Calculated properties

PBEsol predicts that AgAuS (Pnma, orthorhombic) has an E_f of 0.05 eV per atom. r²SCAN predicts that WTiGe2Si2 (P4mm, tetragonal) has an E_f of -0.18 eV per atom. PBE predicts that La2PN (P4/mmm, tetragonal) has an E_f of -1.19 eV per atom. PET-OMat-S (machine-learned potential) predicts that MoCoNi (P3m1, trigonal) has an E_f of 0.20 eV per atom. PBEsol predicts that Y2GaAs3 (P-6m2, hexagonal) has an E_f of -0.86 eV per atom. TPSS gives Al4B4N7P (Pm, monoclinic) (remark: doubtful: it includes the strain energy of another functional's geometry) an E_f of -0.75 eV per atom. PET-OMat-S (machine-learned potential) predicts that Laves phase RbBi2 has an E_f of -0.29 eV per atom. MACE-MPA-0 (machine-learned potential) predicts that Y2InGaS6 (P-6m2, hexagonal) has an E_f of -1.25 eV per atom. LAK gives Ta2Nb2CN3 (Cm, monoclinic) (remark: doubtful: it includes the strain energy of another functional's geometry) an E_f of -0.94 eV per atom. PBE predicts that Ga6P5As (P3m1, trigonal) has an E_f of -0.39 eV per atom. LDA gives Pd4Ni2Ge3 (Amm2, orthorhombic) an E_f of -0.39 eV per atom. SevenNet-0 (machine-learned potential) predicts that HfTaTiN3 (Imm2) has an E_f of -1.55 eV per atom. LAK predicts that SnSiO4 (P-3m1, trigonal) has an E_f of -2.06 eV per atom. SevenNet-l3i5 (machine-learned potential) gives YScIn2N4 (P-1) an E_f of -0.77 eV per atom. PBEsol gives InSi2SbO8 (I-4m2) an E_f of -2.07 eV per atom. SevenNet-l3i5 (machine-learned potential) gives CdZrH6 (R-3m) an E_f of 0.08 eV per atom. PBE predicts that HfGeN2 (P4/mmm) has an E_f of -0.50 eV per atom. MACE-MPA-0 (machine-learned potential) gives Ba3In2O3Te3 (Imm2) an E_f of -1.49 eV per atom. LAK gives La2Au4AgAl (R-3m, rhombohedral) (remark: doubtful: it includes the strain energy of another functional's geometry) an E_f of -0.66 eV per atom. rev-vdW-DF2 predicts that ZrTi2S6 (P-3m1, trigonal) has an E_f of -1.53 eV per atom. In the lab, NiSe (phase not stated) shows a formation enthalpy of -14.1 kcal/mol (298 K). SCAN predicts that hexagonal NiSe (P6_3/mmc, hexagonal) (remark: doubtful: it includes the strain energy of another functional's geometry) has an E_f of -0.23 eV per atom. r²SCAN predicts that Cd2Zn2S3Se (P3m1, trigonal) (remark: doubtful: it includes the strain energy of another functional's geometry) has an E_f of -0.83 eV per atom. PET-MAD-S 1.6 (machine-learned potential) gives AlH2F (P4/mmm, tetragonal) an E_f of -1.24 eV per atom. rev-vdW-DF2 gives Pb2SSe (P4/nmm, tetragonal) (starting from the P4/nmm structure) an E_f of -0.61 eV per atom.